Interstitial Zn in BN (F-43m) (charge +2) was studied in HSE06 (partly with r2SCAN force constants) + T-matrix (remark: not checked against measurements; the defect's scattering is probably a little low; a weak resonance can come from the cell's size; from a small supercell, whose images affect the defect strongly), where its phonon frequency at the scattering resonance equals 4.8 THz. the gas-phase reaction SiCl3(OH) → SiCl2(OH) + Cl was studied in PBE0-D3(BJ), where its reactant Si-Cl distance to the leaving group equals 2.031 Å, its total Mayer-Wiberg bond order to the leaving ligand equals 0.89, its relaxed stretching force constant of the bond being broken equals 295 N/m, its net Bader charge on the leaving group in the reactant equals -0.76 e and its electronic dissociation energy to unrelaxed fragments equals 464 kJ mol⁻¹. Within harmonic transition-state theory on RPBE//rev-vdW-DF2, SiFN(CH3)2(ads) → N(CH3)2(ads) + SiF(ads) on hexagonal MoSi2(10-11) (Si termination) (remark: no saddle was found on the path) is found to have a log10 k_fwd (s⁻¹) at 200 °C of 9.4, a log10 k_fwd (s⁻¹) at 300 °C of 10.3, a log10 k_fwd (s⁻¹) at 400 °C of 10.9 and a log10 of the reverse rate constant in s⁻¹ at 300 °C, per site at unit coverages of 8.8. Within dielectric-dependent range-separated hybrid r2SCAN, O adatom on a freestanding 1T-phase PtS2 monolayer (remark: such values missed their lab check) is found to have a transition level ε(0/+) measured from the VBM of 0.11 eV, a donor ionization energy (0/+) of 3.05 eV and an absolute (+1/0) transition level (vacuum level = 0) of -7.16 eV.